triclinic Ca4RhIn(1-10) surface in #2
functional: r²SCAN
surface energy: 0.55 J/m2

CrB-type tantalum monoboride(001) surface
functional: r²SCAN
surface energy: 3.61 J/m2

tetragonal BeCdSn2P4(114) surface in #82
functional: r²SCAN
remark: may be polar
surface energy: 0.83 J/m2

cubic In3AlSb4(331) surface in #215
functional: r²SCAN
surface energy: 0.59 J/m2

monoclinic Pt8Si2B(001) surface in #12
functional: r²SCAN
surface energy: 1.65 J/m2

orthorhombic indium oxide fluoride(011) surface in #70
functional: r²SCAN
surface energy: 0.89 J/m2

Zr6Ti12O in R-3m, (11-20) surface
functional: r²SCAN
surface energy: 1.88 J/m2

monoclinic InAs2Se6(001) surface in #15
functional: r²SCAN+rVV10
surface energy: 0.15 J/m2

orthorhombic Hf3CSb(021) surface in #63
functional: r²SCAN
surface energy: 1.88 J/m2

rhombohedral Sc3GaO6(11-23) surface in #148
functional: r²SCAN
surface energy: 1.45 J/m2

triclinic DyPSe4(010) surface in #2
functional: r²SCAN
surface energy: 0.13 J/m2

rhombohedral Ti3O2(01-12) surface in #167
functional: r²SCAN
surface energy: 1.99 J/m2

LaCoNi4 in Cmmm, (221) surface
functional: r²SCAN
surface energy: 1.79 J/m2

Fe7Co4Ga in P-1, (122) surface
functional: r²SCAN
surface energy: 2.43 J/m2

trigonal Y3Zr2N4(02-27) surface in #164
functional: PBEsol
surface energy: 1.25 J/m2

elpasolite caesium sodium bismuth chloride(210) surface
functional: r²SCAN+rVV10
surface energy: 0.29 J/m2